First-principles data

compound & symmetry & system & theory & remark & result \\
\hline
α-quartz silica & - & defect pair of a phosphorus dopant on a silicon site and a fluorine dopant on an oxygen site, charge 0, C1 symmetry, local vibrational mode: the highest of 3, mostly of atoms other than the defect's P and F, in a phonon gap & r2SCAN & - & fraction of the mode's kinetic energy on a Si atom 1.57 Å from the defect's F atom 0.05; proportion of the vibrational mode's kinetic energy localised on the phosphorus of the defect 0.04 \\
baddeleyite-type hafnium oxide & - & defect pair of a nitrogen interstitial defect and a zirconium dopant on a hafnium site, charge +2, C1 symmetry, local vibrational mode: the 2nd highest of 2, an asymmetric O-N-O stretch & r2SCAN & - & proportion of the vibrational mode's kinetic energy localised on the nitrogen of the defect 0.61; modal KE fraction (O neighbour, 1.38 Å from defect N) 0.19; modal KE fraction (O neighbour, 1.36 Å from defect N) 0.14 \\
wurtzite gallium nitride & - & defect pair of a hydrogen interstitial defect and a scandium dopant on a gallium site, charge -1, Cs symmetry, local vibrational mode: the 3rd highest of 4 & r2SCAN & - & proportion of the vibrational mode's kinetic energy localised on the hydrogen of the defect 0.94; angle of the mode eigenvector to the crystallographic c axis at the defect's hydrogen atom 14 degrees \\
4H-SiC & P63mc & interstitial H next to interstitial O, 4H polytype, charge +1, Cs symmetry, local vibrational mode: the 5th highest of 7 & r2SCAN & may lie within the host's longitudinal optical band & fraction of the mode's kinetic energy on a C atom 1.09 Å from the defect's H atom 0.51; proportion of the vibrational mode's kinetic energy localised on the hydrogen of the defect 0.16; fractional contribution of a nearby silicon atom to the kinetic energy of the mode (greater of 2 such contributions) 0.10; fractional contribution of a nearby silicon atom to the kinetic energy of the mode (lesser of 2 such contributions) 0.10 \\
diamond cubic Si & Fd-3m & C on Si's site next to N on Si's site, charge -1, C3v symmetry, local vibrational mode: the 2nd highest of 2, 2-fold degenerate & r2SCAN & - & proportion of the vibrational mode's kinetic energy localised on the nitrogen of the defect 0.79; fraction of the mode's kinetic energy on a Si atom 1.83 Å from the defect's N atom (largest fraction among 3 such atoms) 0.07; 2nd highest kinetic energy distribution (KED) fraction among the 3 silicon atoms 1.83 Å from the defect's nitrogen 0.07; fraction of the mode's kinetic energy on a Si atom 1.83 Å from the defect's N atom (3rd largest fraction among 3 such atoms) 0.07 \\
β-silicon nitride & - & defect pair of a hydrogen interstitial defect and a hydrogen interstitial defect, charge 0, C3h symmetry, local vibrational mode: the only one, mainly a stretch of H-H & r2SCAN & - & proportion of the vibrational mode's kinetic energy carried by one atom of the defect's hydrogen pair 0.50; fraction of the mode's kinetic energy on the other of the two defect H atoms 0.50; tilt of the oscillation direction away from the c-axis for the other H atom of the defect complex 0 degrees \\